Simulation summary

We ran SG4 on a Ge-on-In substitution (site 1 of 2) in rhombohedral In3Te4 (space group R-3m, No. 166) (1 out of 12) (remark: doubtful: it includes the strain energy of another functional's geometry) and found that its substitutional energy is 0.45 eV.

When a Sn-on-Ge substitution (next to 3 Hf and 6 Ru) in monoclinic HfRuGe (space group Cc, No. 9) (1 out of 12) is calculated with GGA-PBEsol, the substitutional energy is 1.16 eV.

We ran GGA-PBEsol on Zn substituting for Mg in MgSc2CSn (space group P2/m) (1 in 6) and found that its substitutional energy is 0.58 eV.

We ran HSE on a Nb-on-Ta substitution in tetragonal TaNi6Ga (space group P4/mmm, No. 123) (1 out of 4) and found that its substitutional energy is 0.38 eV.

We ran MS1 on a Ge-on-Tl substitution in Tl2Pt2O7 pyrochlore (1 out of 8) (remark: doubtful: it includes the strain energy of another functional's geometry) and found that its substitutional energy is -0.73 eV.

When a Hf-on-Sc substitution (3-fold site) in orthorhombic Sc3P (space group Pnma, No. 62) (1 out of 24) is calculated with GGA-PBEsol, the substitutional energy is 0.18 eV.

We ran HSE on a Si-on-Ge substitution in tetragonal HfGeO4 (space group P-421m, No. 113) (1 out of 4) and found that its substitutional energy is -2.64 eV.

We ran GGA-PBEsol on a Ti-on-Sc substitution (next to 5 Cl and 1 Co) in rhombohedral Sc7CoCl12 (space group R-3, No. 148) (1 out of 14) and found that its substitutional energy is 1.08 eV.